First-principles data

Task: estimate the r²SCAN on HSE06 geometries result for interstitial fluorine complexed with germanium at the gallium position in GaN (gallium mononitride) (charge +1, spin 1/2, about C1 symmetry, nucleus: Ga with 4 N at 1.89 to 1.95 Å, 1.89 Å from the atom with the most spin) (remark: this charge is never the stable one; the isotropic part lacks core polarization; in a test radical the isotropic part was over 25% off the all-electron value).
Answer: isotropic ⁶⁹Ga hyperfine coupling a -108 MHz and axial ⁶⁹Ga hyperfine coupling b (A∥ = a + 2b) 1.56 MHz

Q: What does PBEsol on HSE06 geometries give for rhenium at the gallium position in monoclinic gallium sesquioxide (charge +1, spin 3/2, on the Ga site with 6 O at a mean 2.00 Å, about Cs symmetry, nucleus: Ga with 4 O at 1.83 to 1.86 Å, 3.39 Å from the atom with the most spin, mean of 2 alike) (remark: the isotropic part lacks core polarization)?
A: The isotropic ⁶⁹Ga hyperfine coupling a is 29.4 MHz and the axial ⁶⁹Ga hyperfine coupling b (A∥ = a + 2b) is 1.39 MHz.

Q: What does PBEsol on HSE06 geometries give for gold at the gallium position in GaAs (gallium monoarsenide) (charge 0, spin 1, about C3v symmetry, nucleus: Ga with 4 As at 2.45 to 2.47 Å, 3.99 Å from the atom with the most spin, mean of 6 alike) (remark: the ground state is unsure; sensitive to the k-mesh; the isotropic part lacks core polarization)?
A: The isotropic ⁶⁹Ga hyperfine coupling a is 2.76 MHz and the axial ⁶⁹Ga hyperfine coupling b (A∥ = a + 2b) is 2.42 MHz.

Q: What does r²SCAN on HSE06 geometries give for magnesium at the zinc position complexed with lithium at the zinc position in InGaZnO$_4$ (indium gallium zinc oxide) (#10) (Ga and Zn ordered in rows, charge +1, spin 1, about Cs symmetry, nucleus: Ga with 5 O at 1.87 to 2.12 Å, 1.92 Å from the atom with the most spin, mean of 2 alike) (remark: the isotropic part lacks core polarization; in a test radical the isotropic part was over 25% off the all-electron value)?
A: The isotropic ⁶⁹Ga hyperfine coupling a is -39.8 MHz and the axial ⁶⁹Ga hyperfine coupling b (A∥ = a + 2b) is -0.72 MHz.